Computed values

Au4Ag2Cd3 in C2/m, -1.6% biaxial strain in the (010) plane by HSE12s -> calculated band gap 0.00 eV
SrRa4Te5 in R-3m, at the lattice parameters of Ba4SrTe5 by HSE06 hybrid DFT -> calculated band gap 2.37 eV
MoCu2Se4 in I-42m, applied [100]–[001] shear of +2.4% by HSE06 hybrid DFT -> calculated band gap 1.55 eV
Mn2Ge in P63/mmc, +1.5% equibiaxial strain in (0001) by GGA-PBEsol -> calculated band gap 0.00 eV
In2MgSiSe6 in R-3 by vdW-DF-cx -> calculated band gap 0.00 eV
Cd7S2Se2Te3 in C2/m by HSE06 hybrid DFT -> calculated band gap 0.00 eV
La3Ni2O6 in I4/mmm, +2.4% biaxial strain in the (001) plane by PBEsol+DMFT -> calculated band gap 0.00 eV
AgLaCa2Se4 in Cmmm by HSE06 hybrid DFT -> calculated band gap 2.58 eV
ordered Ge0.5Si3.5C in Imm2, applied [010]–[001] shear of +0.75% by HSE12s -> calculated band gap 0.00 eV
SnCdCl6 in R-3 by optB86b-vdW -> calculated band gap 1.94 eV
Pt5Y2P2 in P4/mmm, at the lattice parameters of Y2Rh5P2 by HSE06 hybrid DFT -> calculated band gap 0.00 eV
HgSiCl6 in R-3 by HSE06 hybrid DFT -> calculated band gap 2.66 eV